PBEsol on HSE06 geometries gives lithium on the gallium site adjacent to manganese on the gallium site in hexagonal GaN (charge -2, spin 2, about Cs symmetry, nucleus: Ga with 4 N at 1.92 to 1.96 Å, 3.2 Å from the atom with the most spin, mean of 2 alike) a ⁶⁹Ga quadrupole coupling constant of -5.60 MHz and a spin density integrated over the atom's Voronoi cell of 0.015 electrons.